Calculated properties

At the PBEsol level, InLiO2 in I41/amd, tetragonal shows an E_f of -1.81 eV per atom.
According to PBE, a nitrogen-on-carbon substitution in zincblende GeC in F-43m, cubic (1 in every 16 substituted) has a cell length a of 4.602 angstrom, an average bond length at the dopant site (4 nearest neighbors) of 2.041 angstrom and a change in average atomic volume of -0.199 %.
According to PBEsol, the (001) In3Ru surface in P42/mnm, tetragonal (7.2 Å thick) has a work function φ of 4.23 eV.
At the vdW-DF-cx level, Au substituting for Ag in Ag in Fm-3m (1 in 27) (remark: doubtful) shows a density of states within about 0.4 eV of the Fermi energy of 0.283 states/eV per atom.
According to PBE+D3, a 2D slab of Bi2SSeTe in R3m, rhombohedral (number of layers: 3) (remark: doubtful) has an ionization energy of 5.79 eV.
According to PBE+D3, a sheet of SnCuO2 in P4mm (4 layers) (remark: doubtful) has a work function φ of 5.23 eV.
According to PBE, PbSnBa4O8 in P2/m, monoclinic has a theoretical E_gap of 1.35 eV.
At the PBE level, the (10-10) R8 Ge surface in R-3, rhombohedral (H-capped slab of thickness 6.5 Å) shows an ionization energy of 4.84 eV.
In experiments on PbSe (Fm-3m), the electron affinity is 4.2 eV. At the r²SCAN level, the (110) rocksalt PbSe surface (13.1 Å thick) shows an electron affinity of 3.76 eV.
According to PBE, NbAg6K3P2S12 in I222, orthorhombic has an E_f of -0.56 eV per atom.
According to PBE, Ni3Ti5Si8 in Pm, monoclinic has a density of states within about 0.4 eV of the Fermi energy of 0.519 states/eV per atom.
According to PBEsol, the (11-20) surface of CdGeN2 in P3m1 (9.8 Å film) has an ionization energy of 5.00 eV.
At the LDA level, the (11-20) MgCdS2 surface in P3m1, trigonal (8.2 Å thick) (remark: doubtful: it includes the strain energy of another functional's geometry) shows a surface energy per unit area of 0.64 J/m^2.
According to LDA, GaInPSb in P3m1, trigonal has a density of states within about 0.4 eV of the Fermi energy of 0.179 states/eV per atom.
According to LDA, a sheet of VSe2 in P-3m1 (4 layers) (remark: not the ground state) has a density of states within about 0.2 eV of the Fermi energy of 0.770 states/eV per atom and a highest spin magnetic moment among all atomic sites of 0.000 Bohr magnetons.
According to PBE, GeSiO4 in C2, monoclinic has an atomic volume of 17.1 Å³ per atom.